formula & space group & system & theory & calculated electronic band gap [eV] & measured \\
\hline
tetragonal Sr$_{2}$OTe & P4/nmm & - & evGW@r2SCAN & 3.62 & - \\
monoclinic MgPb$_{2}$SnSe$_{3}$S & Pm & - & DFT-HSE06 & 0.26 & - \\
Sc2SSeH2 & P-3m1 & - & QSGW & 2.23 & - \\
monoclinic MgV$_{2}$Br$_{6}$ & C2/m & on the lattice of MgV2Cl6 & DFT-r2SCAN & 1.92 & - \\
CsRbHfCl6 & F-43m & - & LDA (VWN) & 3.96 & - \\
monoclinic Pt$_{2}$InF$_{8}$ & C2/m & - & r2SCAN+rVV10 & 0.00 & - \\
tetragonal YRuIrGa$_{2}$ & I$\bar{4}$m2 & - & r2SCAN+SOC & 0.00 & - \\
WNi4 & I4/m & -2% uniaxial strain along [100] & DFT-PBEsol & 0.00 & - \\
wolframite-type ScTaO$_{4}$ & - & +0.75% biaxial strain in the (010) plane & GLLB-SC & 6.82 & - \\
tetragonal LaRu$_{2}$GeSi & I4mm & on the lattice of LaCo2GeSi & PBEsol+DMFT & 0.00 & - \\
trigonal Mg$_{2}$SeTe & P3m1 & -1.5% biaxial strain in the (0001) plane & DFT-HSE06 & 2.58 & - \\
monoclinic HfO$_{2}$ & C2/m & - & DFT-HSE06 & 6.59 & HfO2 (phase not stated): band gap = 6.0 eV (gate oxide) \\
rhombohedral Mg$_{2}$CdZnO$_{4}$ & R$\bar{3}$m & +1% uniaxial strain along [0001] & DFT-HSE06 & 3.36 & - \\
AgAuBr2Cl2 & P-1 & -4.5% biaxial strain in the (001) plane & HSE03 & 1.15 & - \\
orthorhombic La$_{2}$Pt$_{4}$ZnAg$_{3}$ & C222 & - & TM & 0.00 & - \\
hexagonal KCaAt$_{3}$ & P6$_{3}$/mmc & - & r2SCAN+D3(BJ)-ATM & 2.88 & - \\
CaMg2H6 & P4/mmm & +2.4% biaxial strain in the (110) plane, other dimensions held & DFT-HSE06 & 3.49 & - \\
KTlSn2Br6 & R3 & - & SOGGA & 1.24 & - \\
CdZn3S2Se2 & Cmm2 & - & B3PW91 & 2.63 & - \\
tetragonal RbO$_{4}$Cl & I$\bar{4}$2m & - & DFT-r2SCAN & 6.40 & - \\
delafossite InCuO$_{2}$ & - & - & GW (G0W0 from r2SCAN) & 1.67 & - \\
diamond (C) & - & +1.2% uniaxial strain along [111] & DFT-PBEsol & 4.01 & unstrained C (diamond, Fd-3m): band gap = 5.4 eV (0 K) \\
orthorhombic Ca$_{2}$Pd$_{2}$Sn & Immm & - & DFT-HSE06 & 0.00 & - \\
triclinic ZnFeP$_{2}$O$_{7}$ & P1 & - & HISS & 5.49 & - \\
rhombohedral BeZn$_{4}$S$_{4}$Te & R3m & - & HSEsol & 1.21 & - \\
tetragonal RuIr & P4/nmm & - & HSEsol & 0.00 & - \\
KMgTlF4 & I4mm & - & DFT-HSE06 & 5.13 & - \\
cubic ScPtRhIn & F$\bar{4}$3m & - & DFT-PBEsol & 0.00 & - \\
trigonal In$_{2}$B$_{4}$As$_{3}$Bi$_{3}$ & P3m1 & - & DFT-HSE06 & 0.00 & - \\
TiMo3S2Se6 & P3m1 & -3% biaxial strain in the (0001) plane & DFT (LDA) & 0.00 & - \\
cubic YPdAs & F$\bar{4}$3m & - & M06 & 1.45 & - \\
monoclinic SrCO$_{3}$ & C2/m & on the lattice of BaCO3 & HISS+SOC & 6.39 & - \\